Task: estimate the r²SCAN molecular dynamics result for the Al knock-on in cubic AlAs (F4̄3m, cubic) (bonded to 4 As, 144-atom cell at 0 K, kicked along [0.27 -0.77 1], 48° from pointing at a bonded neighbour, on a line that passes 1.0 Å from the Al atom 3.9 Å ahead, one trajectory after a recoil of 10.9 eV).
Answer: instantaneous KE of the primary recoil (t = 35.69 fs) 4.27 eV, instantaneous KE of the primary recoil (t = 55.44 fs) 1.78 eV, instantaneous KE of the primary recoil (t = 83.64 fs) 0.67 eV, instantaneous KE of the primary recoil (t = 122.59 fs) 0.65 eV, instantaneous KE of the primary recoil (t = 181.03 fs) 0.30 eV and instantaneous KE of the primary recoil (t = 273.56 fs) 0.13 eV